Calculated properties

RuNi₃Cu₂ (P3m1); PET-OMat-S (machine-learned potential); bulk modulus 191 GPa
ordered Hg₀.₅Zn₀.₅S (I4̄2d); DFT-r2SCAN; bulk modulus 68 GPa
NiAgZn₄ (C2/m); PET-OMat-S (machine-learned potential); bulk modulus 97 GPa
PdNi₅ (P6̄m2); MACE-MPA-0 (machine-learned potential); bulk modulus 197 GPa
HfZr₂TiN₂ (Amm2); DFT-PBEsol; bulk modulus 197 GPa
Nb3CoBi (P21/m); DFT-PBEsol; bulk modulus 146 GPa
Pt₂CuGa (P4/mmm); PET-OMat-S (machine-learned potential); bulk modulus 186 GPa
Ba₂CuZn (R3m); DFT-PBEsol; bulk modulus 16 GPa
Ba₂AuN (R3̄m); MACE-MPA-0+D3(BJ) (machine-learned potential); bulk modulus 41 GPa
Mn₆Ge₂P (P6̄2m); MACE-MPA-0 (machine-learned potential); bulk modulus 124 GPa
Mg2CdHgSe4 (Cm); DFT-r2SCAN; bulk modulus 50 GPa
Cu₄GaTe₅ (R3m); PET-OMAD-S (machine-learned potential); bulk modulus 57 GPa
BaSr2Te2S (C2/c); DFT-r2SCAN; bulk modulus 37 GPa
TiNb2Si5Ge (C2); DFT-PBEsol; bulk modulus 172 GPa
Sr₂Ni₂Sn₂N (C2/m); DFT-PBEsol; bulk modulus 57 GPa
trigonal K₂GeF₆; DFT-PBEsol; bulk modulus 30 GPa